Calculated properties

Within hybrid DFT (HSE06), a (100)-oriented monoclinic ZnSb2 surface in #14 (film 9.8 angstroms in thickness) is found to have a calculated smallest direct gap of 1.264 eV. Within DFT (LDA), the (001) surface of VSnS4 in P21/c (6.2 Å film) (remark: doubtful: the gap is so narrow that the bands may be crossed or inverted) is found to have a calculated band gap of 0.0 eV. A neutral Ni-on-Se antisite in a sheet of Ni5SiSe2 (32-atom cell, from the pure elements) was studied in r²SCAN+rVV10 (remark: doubtful: the cells may be in different spin or electronic states, so their differences needn't come from the stated change), where its formation energy equals 3.2 eV. H-type La2Si2O7 was studied in PBEsol0, where its calculated widest gap near the Fermi level equals 7.410 eV and its calculated gap between filled and empty levels equals 7.410 eV. Within DFT-PBEsol, a neutral Sn-on-Se antisite defect (next to 2 Ge and 1 Sn) in a sheet of Ge6SnSe8 (supercell of 30 atoms) is found to have an ionization potential of 4.9 eV. Within DFT-PBEsol, Ge substituting for Al in Fe3Ni4Al in C2/m (1 in 4) is found to have a substitution energy of 0.5 eV. rhombohedral Ta3V2C5 in #166 was studied in r²SCAN+D3(BJ), where its density of states within about 0.4 eV of the Fermi level equals 0.416 states/eV per atom. TiMo2Ga2 in P4/mbm was studied in MACE-MPA-0 (machine-learned potential), where its lowest optical phonon at the zone centre (negative if imaginary) equals 68.56 cm⁻¹.